Calculated properties

[RPBE+U] ordered LiTa0.5Nb0.5O3 in R3, rhombohedral, point defect Mg_Li (site 1 of 2), site fraction 1/8: theoretical widest gap near the Fermi level = 3.321 eV, theoretical gap between filled and empty levels = 0.000 eV
[DFT (r2SCAN)] CrReO4 in P-43m: theoretical widest gap near the Fermi level = 0.238 eV, theoretical gap between filled and empty levels = 0.238 eV
[DFT (r2SCAN)] zinc silicon nitride in R3m, rhombohedral, point defect V_N^{×} (next to 3 Si and 1 Zn), biaxially strained by -1.2% in the (0001) plane (ordered-cell indices), supercell of 28 atoms: theoretical widest gap near the Fermi level = 0.535 eV, theoretical gap between filled and empty levels = 0.000 eV
[DFT-PBEsol] ordered Ge0.7Si0.3 in Imm2, orthorhombic: theoretical widest gap near the Fermi level = 0.436 eV, theoretical gap between filled and empty levels = 0.436 eV